Simulation summary

chalcopyrite cadmium germanium phosphide, Pd_Ge center, 6.25% Pd
functional: r²SCAN
total spin magnetic moment of the cell: 1.999 Bohr magnetons
largest local magnetic moment (spin contribution): 0.440 Bohr magnetons

akimotoite (magnesium metasilicate), Fe_Mg center, 1 in 8
functional: GGA-PBEsol
total spin magnetic moment of the cell: 4 Bohr magnetons
largest local magnetic moment (spin contribution): 3.364 Bohr magnetons

perovskite lanthanum lutetium oxide, P_O center (4-fold site), 1 in 24
functional: GGA-PBEsol
total spin magnetic moment of the cell: 1 Bohr magnetons
largest local magnetic moment (spin contribution): 0.429 Bohr magnetons

Ga4Al3N3P4 in Cm, S substituting for N (next to 4 Al), 1 in 9
functional: PBEsol+D3(BJ)
remark: doubtful
total spin magnetic moment of the cell: 0.250 Bohr magnetons
largest local magnetic moment (spin contribution): 0.015 Bohr magnetons

Ge1 O8 Zr3 in I4̄2m, no. 121, Co_Ge center, 1 in 4
functional: GAM
total spin magnetic moment of the cell: 5 Bohr magnetons
largest local magnetic moment (spin contribution): 3.066 Bohr magnetons

In1 Mn2 O6 Sc1 in R3, no. 146, Ge_In center, 1 in 4
functional: r²SCAN
total spin magnetic moment of the cell: 33 Bohr magnetons
largest local magnetic moment (spin contribution): 4.175 Bohr magnetons

magnesium tetraphosphide in P1̄, no. 2, Pb_P center (4-fold site), 1 in 24
functional: LDA
remark: doubtful
total spin magnetic moment of the cell: 0.185 Bohr magnetons
largest local magnetic moment (spin contribution): 0.036 Bohr magnetons

F4 Pb1 Pd1 in I4/mcm, no. 140, Fe_Pd center, 1 in 4
functional: PBEsol+SOC
total spin magnetic moment of the cell: 4.088 Bohr magnetons
largest local magnetic moment (spin contribution): 3.696 Bohr magnetons
largest absolute orbital contribution to an atom's magnetic moment: 0.025 Bohr magnetons

O8 Si3 Zr1 in Cmmm, no. 65, V_Si (q = 0) center (site 2 of 2), 24-atom cell
functional: r²SCAN
total spin magnetic moment of the cell: 4 Bohr magnetons
largest local magnetic moment (spin contribution): 0.655 Bohr magnetons

cubic perovskite potassium tantalate, Ru_Ta center, 1 in 8
functional: r²SCAN
total spin magnetic moment of the cell: 3 Bohr magnetons
largest local magnetic moment (spin contribution): 1.683 Bohr magnetons

KH2PO4 in Fdd2, Si substituting for P, 1 in 4
functional: GGA-PBEsol
total spin magnetic moment of the cell: 1 Bohr magnetons
largest local magnetic moment (spin contribution): 0.210 Bohr magnetons

Cr2 K2 O8 Sr1 in R3̄m, no. 166, V_O (q = 0) center (2-fold site), 52-atom cell
functional: r2SCAN+rVV10
total spin magnetic moment of the cell: 2 Bohr magnetons